Calculated properties

## Fe3Ni12Ti in P4/mmm
DFT-r2SCAN results
formation enthalpy: -0.20 eV per atom

## Au2RhY in P4/mmm
DFT-r2SCAN results
formation enthalpy: -0.71 eV per atom

## Al2Au12Zn5 in C2/m
DFT-r2SCAN results
formation enthalpy: -0.22 eV per atom

## Rh6Si5Y3 in Pmmn
DFT-r2SCAN results
formation enthalpy: -1.10 eV per atom

## F5FrPd2 in Imma
DFT-r2SCAN results
formation enthalpy: -1.86 eV per atom

## telluronevskite (Bi3TeSe2) in P-3m1
r²SCAN+rVV10 results
formation enthalpy: -0.32 eV per atom

## C12H16O4 in P-1
r²SCAN+rVV10 results
formation enthalpy: -0.30 eV per atom

## Hf3Ni2RhGa3 in P-62m
DFT-r2SCAN results
formation enthalpy: -0.72 eV per atom

## Au4CuGa3La2 in P-4m2
DFT-r2SCAN results
formation enthalpy: -0.68 eV per atom

## Br3LaNY in C2/m
r²SCAN+rVV10 results
formation enthalpy: -2.17 eV per atom

## O6RhSnSr2 in P21/c
DFT-r2SCAN results
formation enthalpy: -2.12 eV per atom

## C4NbSc2U in P2/m
DFT-r2SCAN results
formation enthalpy: -0.62 eV per atom